DFT results

r2SCAN gives (111) cleavage with S replacing Al atoms at the fracture plane in aluminium (Al) in Fm$\bar{3}$m, No. 225 (3.63 S per nm² or 1 per 4 primitive cells of the plane, neutral cell, cut between atomic planes 2.30 Å apart) (remark: this method missed its lab check) a change in relaxed work of separation per S atom (bulk-to-surface segregation energy, negative if embrittling) of -1.72 eV and a relaxed (W$_{sep}$ − W$_{sep}$,pure)/W$_{sep}$,pure of -53.0 %.
RPBE on rescaled r²SCAN geometries predicts that cleavage through a sheet of S on Mo sites in the (110) plane of Mo in Im-3m (3.56 S per nm² or 1 per 4 primitive cells of the plane, neutral cell, cut between atomic planes 2.23 Å apart) (remark: the same calculation in r2SCAN missed its lab check) has a change in relaxed work of separation per S atom (bulk-to-surface segregation energy, negative if embrittling) of -2.76 eV and a relaxed (W$_{sep}$ − W$_{sep}$,pure)/W$_{sep}$,pure of -29.3 %.